{"formula": "low-density a-InGaZnO₄ model with ρ = 5.24 g·cm⁻³", "case": "In atom (with a share of the trapped electrons; neighbours O at 2.16, 2.19, 2.29 and 2.33 Å; nearest metal Ga at 2.70 Å; 4.15 Å from the defect) at interstitial H (charge -1; as a hydroxyl; nearest metals In at 2.4 Å, In at 2.5 Å, Zn at 2.6 Å, Zn at 2.8 Å and Ga at 3.1 Å)", "xc": "r2SCAN", "remark": "a learned potential made the glass; metals trap two of the electrons, and in HSE06 such forms are almost never as stable as charge +1; includes a lasting rearrangement of the glass", "number of s electrons gained within the atom's sphere on introducing the defect": 0.12}